Task: estimate the r2SCAN meta-GGA result for K on a GaSb(110) substrate.
Answer: interface energy -0.629 J/m²

Q: What does r2SCAN+rVV10 give for fluorite-type NiSi2(110) on top of rock-salt HoS(100)?
A: The work of separation is 2.01 J/m², the shortest distance across is 2.73 Å and the contact potential is 2.22 eV.

Task: estimate the r2SCAN+rVV10 with HSE06 band edges result for an orthorhombic CaZrO3(100)/tetragonal MgSiAs2(110) heterostructure, lattice match 2.
Answer: valence offset (film less substrate) -3.24 eV and conduction offset (film less substrate) 0.635 eV

Task: estimate the r2SCAN+rVV10 with HSE06 band edges result for trigonal Nd2O2S(0001) contacted by bcc Mo(111) (remark: this method failed a lab check: a barrier's change between two metals on one substrate; 4f levels left out).
Answer: electron barrier 0.928 eV and hole barrier 2.96 eV

Q: What does r2SCAN meta-GGA give for iron (No. 229) (spin-unpolarized)?
A: The energy of formation is 1.05 eV per atom.

Task: estimate the r2SCAN+rVV10 result for LaSr2Si4 (No. 71).
Answer: work of adhesion to sapphire(0001) by r2SCAN+rVV10 1.74 J/m²

Q: What does r2SCAN+rVV10 give for rock-salt MgO(100) on top of proustite Ag3AsS3(11-20)?
A: The work of separation is 0.564 J/m², the shortest distance across is 2.30 Å and the interface dipole is -1.19 eV.

Task: estimate the r2SCAN+rVV10 with HSE06 band edges result for a hexagonal Al5C3N(0001)/rhombohedral GeSb2Te4(0001) heterostructure.
Answer: valence offset (film less substrate) -0.334 eV and conduction offset (film less substrate) 1.74 eV

Q: What does r2SCAN+rVV10 give for monolayer SnS2 on Ti(10-10) (remark: the sheet didn't stay whole)?
A: The unrelaxed work of separation is 10.3 J/m², the spacing is 0.809 Å, the work function of the contact is 3.85 eV and the change of vacuum level on adding the sheet is 1.20 eV.

Task: estimate the HSE06 with r2SCAN's spin-orbit shift result for a CdPSe3/GeI2 heterobilayer.
Answer: calculated lower sheet's gap 2.66 eV and calculated upper sheet's gap 2.37 eV

Task: estimate the r2SCAN+rVV10 result for cubic MgTe2(110) on top of trigonal Er2O2Se(0001).
Answer: work of separation 0.368 J/m², shortest distance across 2.37 Å and interface dipole 0.371 eV

Task: estimate the r2SCAN+rVV10 result for the Ga(010)/ZrO2(100) (polar orthorhombic hafnia structure) interface (remark: this method failed a lab check: a work of adhesion's change between two substrates).
Answer: work of separation 0.850 J/m², work of adhesion (at most twice the metal's surface energy) 0.855 J/m² and contact angle 111 degrees

Task: estimate the r2SCAN+rVV10 with HSE06 band edges result for Fm-3m TiN(100) on P212121 BeO2H2(011) (remark: this method failed a lab check: a barrier's change between two metals on one substrate).
Answer: electron barrier 1.12 eV and hole barrier 6.48 eV

Task: estimate the r2SCAN+rVV10 result for a two-layer As2S3 slab.
Answer: normal stiffness 56.5 GPa/nm, shear stiffness 15.7 GPa/nm and gap between the layers' outermost nuclei 2.13 Å

Q: What does r2SCAN meta-GGA give for a film of Hf3Zr on amorphous ZrO2 (remark: a learned potential made the glass)?
A: The work function of the parted electrode is 3.57 eV and the unrelaxed work of separation is 4.34 J/m².

Task: estimate the r2SCAN+rVV10 result for tetragonal MgAs4(100) on top of cubic ZnSe(110).
Answer: work of separation 0.583 J/m², shortest distance across 2.40 Å and interface dipole -0.166 eV

Q: What does r2SCAN+rVV10 give for hexagonal BN(0001) on top of β-TeO3(0001)?
A: The work of separation is 0.275 J/m², the shortest distance across is 1.70 Å and the interface dipole is -2.20 eV.

Task: estimate the r2SCAN+rVV10 with HSE06 band edges result for an orthorhombic PbZrO3(100)/half-Heusler HoAuSn(110) heterostructure (remark: 4f levels left out).
Answer: valence offset (film less substrate) -2.11 eV and conduction offset (film less substrate) 1.38 eV

Task: estimate the r2SCAN+rVV10 result for orthorhombic As2O5(101) on top of SiO2(101) (P41212).
Answer: shortest distance across 1.69 Å and interface dipole 0.688 eV

Task: estimate the r2SCAN+rVV10 result for cubic LiBr(110) on top of half-Heusler TmNiSb(110).
Answer: work of separation 0.583 J/m², shortest distance across 2.54 Å and interface dipole -0.867 eV

Q: What does r2SCAN+rVV10 with HSE06 band edges give for an orthorhombic FeP2(001)/monoclinic ScAl3N4(010) [wurtzite (11-20)] heterostructure?
A: The valence offset (film less substrate) is 2.13 eV and the conduction offset (film less substrate) is -1.29 eV.

Q: What does r2SCAN+rVV10 give for P-4m2 AlGaAs2(112) [zincblende (110)] on F-43m ErAuSn(110)?
A: The work of separation is 1.46 J/m², the shortest distance across is 2.58 Å and the interface dipole is 0.496 eV.

Task: estimate the r2SCAN+rVV10 with HSE06 band edges result for an orthorhombic NdRhO3(001)/rock-salt MgO(100) heterostructure (remark: 4f levels left out).
Answer: valence offset (film less substrate) 0.580 eV and conduction offset (film less substrate) -3.85 eV

Q: What does r2SCAN+rVV10 give for a two-layer Pd2TlSe3 slab?
A: The work of separation is 0.523 J/m², the shear stiffness is 32.8 GPa/nm and the gap between the layers' outermost nuclei is 1.64 Å.

Q: What does r2SCAN+rVV10 with HSE06 band edges give for a cubic CaTe(100)/cubic Si(100) heterostructure, lattice match 2?
A: The valence offset (film less substrate) is -0.688 eV and the conduction offset (film less substrate) is 0.220 eV.

Task: estimate the r2SCAN+rVV10 with HSE06 band edges result for a cubic CaS(100)/tetragonal Sr2TiO4(001) heterostructure.
Answer: valence offset (film less substrate) 1.62 eV and conduction offset (film less substrate) 1.48 eV

Q: What does r2SCAN+rVV10 give for cubic La2Hf2O7(110) on top of zinc-blende AlSb(110)?
A: The work of separation is 0.806 J/m², the shortest distance across is 1.76 Å and the interface dipole is -1.38 eV.

Task: estimate the r2SCAN+rVV10 with HSE06 band edges result for an orthorhombic ScAlN2(010) [wurtzite (10-10)]/cubic CdF2(111) heterostructure.
Answer: valence offset (film less substrate) 3.43 eV and conduction offset (film less substrate) 2.41 eV

Task: estimate the r2SCAN+rVV10 result for Pt(001) on TeO2(100) (paratellurite structure) (remark: this method failed a lab check: a work of adhesion's change between two substrates).
Answer: work of separation 0.910 J/m², work of adhesion (at most twice the metal's surface energy) 0.915 J/m² and contact angle 129 degrees

Task: estimate the r2SCAN+rVV10 result for Li4Hg3Sb (Im-3m).
Answer: net moment 0.00 μB per atom

Task: estimate the r2SCAN+rVV10 with HSE06 band edges result for a layered LiNbO2(0001)/cubic SrS(100) heterostructure.
Answer: valence offset (film less substrate) 2.13 eV and conduction offset (film less substrate) 1.07 eV

Q: What does r2SCAN+rVV10 with HSE06 band edges give for an orthorhombic RuP2(010)/rhombohedral AlF3(10-11) heterostructure?
A: The valence offset (film less substrate) is 5.75 eV and the conduction offset (film less substrate) is -3.95 eV.